OsKONBr<sub>5</sub> (P-1) by r2SCAN+rVV10 → mean Bader basin volume (K) 21.7 Å³, mean Bader basin volume (Os) 14.4 Å³, mean Bader basin volume (O) 16.3 Å³, mean Bader basin volume (N) 11.0 Å³, mean Bader basin volume (Br) 35.4 Å³
NaPbMnCl6 (C2) by r2SCAN+U+rVV10 → mean Bader basin volume (Na) 8.6 Å³, mean Bader basin volume (Pb) 24.8 Å³, mean Bader basin volume (Mn) 9.7 Å³, mean Bader basin volume (Cl) 31.3 Å³
ThB<sub>2</sub>C (R-3m) by r²SCAN → mean Bader basin volume (Th) 19.8 Å³, mean Bader basin volume (B) 8.0 Å³, mean Bader basin volume (C) 13.7 Å³
La<sub>2</sub>As<sub>4</sub>O<sub>9</sub> (P-1) by r²SCAN → mean Bader basin volume (La) 18.1 Å³, mean Bader basin volume (As) 19.5 Å³, mean Bader basin volume (O) 14.8 Å³
CrCs<sub>3</sub>Cl<sub>7</sub> (P2<sub>1</sub>/c) by r2SCAN+U+rVV10 → mean Bader basin volume (Cs) 37.2 Å³, mean Bader basin volume (Cr) 8.4 Å³, mean Bader basin volume (Cl) 30.8 Å³
Hg<sub>2</sub>LiRbCl<sub>6</sub> (R-3) by r2SCAN+rVV10 → mean Bader basin volume (Rb) 28.1 Å³, mean Bader basin volume (Li) 3.7 Å³, mean Bader basin volume (Hg) 19.5 Å³, mean Bader basin volume (Cl) 30.6 Å³
Ca2Ni5Ga4 (Fmmm) by r²SCAN → mean Bader basin volume (Ca) 13.6 Å³, mean Bader basin volume (Ni) 16.5 Å³, mean Bader basin volume (Ga) 16.5 Å³
KZrHP<sub>2</sub>O<sub>8</sub> (P2/c) by r²SCAN → mean Bader basin volume (K) 20.2 Å³, mean Bader basin volume (Zr) 10.0 Å³, mean Bader basin volume (H) 1.3 Å³, mean Bader basin volume (P) 2.8 Å³, mean Bader basin volume (O) 17.4 Å³
ZrTeS (Pm) by r2SCAN+rVV10 → mean Bader basin volume (Zr) 13.9 Å³, mean Bader basin volume (Te) 35.5 Å³, mean Bader basin volume (S) 26.0 Å³
Li4RhPdCd2 (P-4m2) by r²SCAN → mean Bader basin volume (Li) 3.6 Å³, mean Bader basin volume (Rh) 30.0 Å³, mean Bader basin volume (Pd) 29.6 Å³, mean Bader basin volume (Cd) 25.4 Å³
NiB4O7 (Cmcm) by r2SCAN+U → mean Bader basin volume (Ni) 9.3 Å³, mean Bader basin volume (B) 1.2 Å³, mean Bader basin volume (O) 10.8 Å³
InNaFr<sub>2</sub>Sb<sub>2</sub> (Ibam) by r2SCAN+rVV10 → mean Bader basin volume (Fr) 47.5 Å³, mean Bader basin volume (Na) 10.8 Å³, mean Bader basin volume (In) 25.5 Å³, mean Bader basin volume (Sb) 52.9 Å³
Ni<sub>2</sub>HgRb<sub>3</sub>F<sub>9</sub> (P-3m1) by r2SCAN+U → mean Bader basin volume (Rb) 22.9 Å³, mean Bader basin volume (Hg) 16.9 Å³, mean Bader basin volume (Ni) 8.8 Å³, mean Bader basin volume (F) 13.6 Å³
C24H32N2NiO10 (P-1) by r2SCAN+rVV10 → mean Bader basin volume (N) 13.1 Å³, mean Bader basin volume (H) 5.0 Å³, mean Bader basin volume (Ni) 9.2 Å³, mean Bader basin volume (C) 9.7 Å³, mean Bader basin volume (O) 16.4 Å³
MgHfZr6 (P4/mmm) by r²SCAN → mean Bader basin volume (Mg) 7.0 Å³, mean Bader basin volume (Hf) 25.5 Å³, mean Bader basin volume (Zr) 25.1 Å³
Rh<sub>3</sub>YSi<sub>2</sub> (Imma) by r²SCAN → mean Bader basin volume (Y) 15.1 Å³, mean Bader basin volume (Rh) 18.7 Å³, mean Bader basin volume (Si) 11.6 Å³
In<sub>8</sub>Ni<sub>7</sub>Nd<sub>4</sub> (Cmmm) by r²SCAN → mean Bader basin volume (Nd) 20.8 Å³, mean Bader basin volume (Ni) 16.3 Å³, mean Bader basin volume (In) 22.7 Å³
NpBaRbO<sub>4</sub> (I4mm) by r2SCAN+U → mean Bader basin volume (Rb) 25.0 Å³, mean Bader basin volume (Ba) 26.6 Å³, mean Bader basin volume (Np) 14.9 Å³, mean Bader basin volume (O) 16.2 Å³
titanium triselenide (P2<sub>1</sub>/m) by r2SCAN+rVV10 → mean Bader basin volume (Ti) 9.7 Å³, mean Bader basin volume (Se) 25.8 Å³
SnCu<sub>2</sub>F<sub>8</sub> (C2/m) by r2SCAN+U → mean Bader basin volume (Cu) 9.1 Å³, mean Bader basin volume (Sn) 9.2 Å³, mean Bader basin volume (F) 13.6 Å³
Hf4Ni2S (C2/m) by r²SCAN → mean Bader basin volume (Hf) 16.2 Å³, mean Bader basin volume (Ni) 19.5 Å³, mean Bader basin volume (S) 19.6 Å³
Nb<sub>2</sub>Sc<sub>5</sub>C<sub>5</sub> (C2/m) by r²SCAN → mean Bader basin volume (Sc) 10.4 Å³, mean Bader basin volume (Nb) 14.8 Å³, mean Bader basin volume (C) 16.2 Å³
B6H10 (Cmc21) by r2SCAN+rVV10 → mean Bader basin volume (B) 6.3 Å³, mean Bader basin volume (H) 10.1 Å³
Ba2Au3ZnIn4 (P-4m2) by r²SCAN → mean Bader basin volume (Ba) 27.6 Å³, mean Bader basin volume (Au) 29.9 Å³, mean Bader basin volume (Zn) 21.1 Å³, mean Bader basin volume (In) 23.9 Å³